DFT results

SrCa2NAs (P4/mmm) by DFT (PBEsol) -> Hill-averaged shear modulus GH 50.01 GPa, modulus of elasticity (Hill average) 117.6 GPa, C11 140.8 GPa, C12 28.38 GPa, C13 17.23 GPa
monoclinic K2MgZrS4 (P2/m, #10) by Hartree-Fock -> Hill-averaged shear modulus GH 28.86 GPa, modulus of elasticity (Hill average) 71.85 GPa, ν (Hill average) 0.245, longitudinal acoustic velocity (polycrystalline average) 5.640 km s⁻¹, S-wave velocity of the polycrystalline material 3.278 km s⁻¹
tetragonal Ba2SrHf2O7 (I4/mmm, #139) by DFT (PBEsol) -> Hill-averaged shear modulus GH 73.10 GPa, modulus of elasticity (Hill average) 185.9 GPa, C11 288.2 GPa, C12 64.67 GPa, C13 69.78 GPa
orthorhombic chromium diarsenide (CrAs2) (Pnnm, #58) by SevenNet-0 (machine-learned potential) (remark: not the ground state; doubtful: it relaxed to a cell whose proportions differ from the given one's by over 8%) -> Hill-averaged shear modulus GH 40.61 GPa, modulus of elasticity (Hill average) 110.1 GPa, ν (Hill average) 0.355, longitudinal acoustic velocity (polycrystalline average) 5.228 km s⁻¹, S-wave velocity of the polycrystalline material 2.476 km s⁻¹, θD from the mean sound velocity 323.4 K
scheelite-type barium tungstate, input structure in space group C2/c by DFT (PBEsol) -> Hill-averaged shear modulus GH 25.18 GPa, modulus of elasticity (Hill average) 66.65 GPa, C11 98.13 GPa, C12 59.50 GPa, C13 43.89 GPa
hexagonal SrBaNI (P63mc, #186) by PET-OMAD-S (machine-learned potential) -> Hill-averaged shear modulus GH 20.60 GPa, modulus of elasticity (Hill average) 52.50 GPa, C11 67.30 GPa, C12 27.43 GPa, C13 22.05 GPa, C33 71.46 GPa
tetragonal Li2SrSnTe4 (I-42m, #121) by MACE-MPA-0 (machine-learned potential) -> Hill-averaged shear modulus GH 11.37 GPa, modulus of elasticity (Hill average) 29.58 GPa, C11 47.70 GPa, C12 21.12 GPa, C13 18.48 GPa, C33 25.34 GPa
trigonal SrLaIr (P3m1, #156) by PET-MAD-S 1.6 (machine-learned potential) -> Hill-averaged shear modulus GH 10.76 GPa, modulus of elasticity (Hill average) 28.56 GPa, C11 52.14 GPa, C12 26.65 GPa, C13 14.37 GPa, C33 39.11 GPa
orthorhombic Ga6AlAsSb6 (Imm2, #44) by PET-OMAD-S (machine-learned potential) -> Hill-averaged shear modulus GH 27.90 GPa, modulus of elasticity (Hill average) 70.60 GPa, ν (Hill average) 0.265, calculated Vickers hardness (empirical relation) 4.212 GPa, longitudinal acoustic velocity (polycrystalline average) 4.035 km s⁻¹, S-wave velocity of the polycrystalline material 2.281 km s⁻¹
tetragonal BAl3Sb4 (P-4m2, #115) by DFT (PBEsol) -> Hill-averaged shear modulus GH 32.80 GPa, modulus of elasticity (Hill average) 83.54 GPa, C11 108.5 GPa, C12 26.85 GPa, C13 45.17 GPa, C33 102.7 GPa
orthorhombic TaNb2Pd6Al3 (Cmmm, #65) by PET-OMAD-S (machine-learned potential) -> Hill-averaged shear modulus GH 67.29 GPa, modulus of elasticity (Hill average) 179.6 GPa, Γ-point frequency of the computational cell's topmost phonon branch 337.9 1/cm, ΔH_mix relative to NbPd2Al (P4/mmm) and TaPd2Al (P4/mmm) -1.432 meV per atom, ν (Hill average) 0.335, longitudinal acoustic velocity (polycrystalline average) 5.175 km s⁻¹
orthorhombic Mg2Cd2SeTe3 (Fmm2, #42) by PET-OMAD-S (machine-learned potential) -> Hill-averaged shear modulus GH 11.30 GPa, modulus of elasticity (Hill average) 30.93 GPa, ν (Hill average) 0.368, longitudinal acoustic velocity (polycrystalline average) 3.370 km s⁻¹, S-wave velocity of the polycrystalline material 1.540 km s⁻¹, θD from the mean sound velocity 162.7 K
orthorhombic Au2Ag2In3Sn5 (Fmm2, #42) by PET-MAD-S 1.6 (machine-learned potential) -> Hill-averaged shear modulus GH 8.86 GPa, modulus of elasticity (Hill average) 25.34 GPa, Γ-point frequency of the computational cell's topmost phonon branch 142.2 1/cm, ΔH_mix relative to AuAgIn4 (P4/mmm) and AuAgSn4 (P4/mmm) -6.658 meV per atom, ν (Hill average) 0.430, longitudinal acoustic velocity (polycrystalline average) 2.902 km s⁻¹
Ti2NbAl9 (P-3m1) by PET-OMAD-S (machine-learned potential) -> Hill-averaged shear modulus GH 56.51 GPa, modulus of elasticity (Hill average) 143.5 GPa, Γ-point frequency of the computational cell's topmost phonon branch 335.0 1/cm, ΔH_mix relative to TiAl3 (Pm-3m) and NbAl3 (Pm-3m) -3.381 meV per atom, ν (Hill average) 0.270, longitudinal acoustic velocity (polycrystalline average) 6.814 km s⁻¹
monoclinic Mg2La2Li2Si3Ge (C2, #5) by PET-MAD-S 1.6 (machine-learned potential) -> Hill-averaged shear modulus GH 43.20 GPa, modulus of elasticity (Hill average) 104.6 GPa, ν (Hill average) 0.210, longitudinal acoustic velocity (polycrystalline average) 5.471 km s⁻¹, S-wave velocity of the polycrystalline material 3.313 km s⁻¹, θD from the mean sound velocity 395.3 K
monoclinic Sr4TeSI2 (P2/m, #10) by PET-OMat-S (machine-learned potential) -> Hill-averaged shear modulus GH 14.65 GPa, modulus of elasticity (Hill average) 36.84 GPa, ν (Hill average) 0.258, longitudinal acoustic velocity (polycrystalline average) 3.164 km s⁻¹, S-wave velocity of the polycrystalline material 1.808 km s⁻¹, θD from the mean sound velocity 182.2 K